Computed values

Crystal; Case; Method; Remark; Result
slab model of the orthorhombic Pca21 HfO2 (011) surface (free-standing, 8 cation layers); polar axis: c, surface substitution: one O by 2 F, substitutions per face: 3, cell area: 37 Å²; r2SCAN+rVV10; "the same calculation in HSE06 missed its lab check; the k-mesh can miss a band edge"; "ionisation energy (from the bulk band edge, polarization's positive face) 8.39 eV; ionisation energy (from the bulk band edge, polarization's negative face) 9.54 eV"
slab model of the orthorhombic Pca21 ZrO2 (001) surface (free-standing, 6 cation layers); polar c axis, F⁻ adsorption on the positive face and F-for-O substitution on the negative face, 1 of each per 27 Å² surface cell; r2SCAN+rVV10; "not checked against measurements; the k-mesh can miss a band edge"; "ionisation energy (polarization's positive face) 6.23 eV; ionisation energy (polarization's negative face) 7.30 eV; electron affinity (polarization's positive face) 2.70 eV; electron affinity (polarization's negative face) 3.77 eV; calculated band gap (counting any surface states) 3.53 eV"
a free-standing (110) film of 8 cation layers cut from polar orthorhombic (Pca21) Hf0.5Zr0.5O2; polar axis c, Hf and Zr in alternate planes, with 1 × (3 O replaced by 2 N) on each face per 37 Å² cell; one-shot HSE06 on r2SCAN+rVV10 orbitals and geometries; "this method missed its lab check; the k-mesh can miss a band edge"; "ionisation energy (from the bulk band edge, face with the higher vacuum level) 6.77 eV; ionisation energy (from the bulk band edge, face with the lower vacuum level) 6.42 eV"